Crystal, Case, Method, Remark, Result
gaseous CF3CF2CHF2, "name: 1,1,1,2,2,3,3-heptafluoropropane", G0W0@ωB97X-D3(BJ)//ωB97X-D3(BJ), not checked against measurements, "ionisation energy of occupied level 15, counted from the highest, degenerate levels grouped 39.0 eV; ionisation energy of occupied level 16, counted from the highest, degenerate levels grouped 39.9 eV; ionisation energy of occupied level 18, counted from the highest, degenerate levels grouped 40.7 eV"
gaseous SiH2(OEt)2, name: diethoxysilane, G0W0@ωB97X-D3(BJ)//ωB97X-D3(BJ), not checked against measurements, "ionisation energy of occupied level 15, counted from the highest, degenerate levels grouped 20.8 eV; ionisation energy of occupied level 16, counted from the highest, degenerate levels grouped 24.3 eV; ionisation energy of occupied level 17, counted from the highest, degenerate levels grouped 31.2 eV"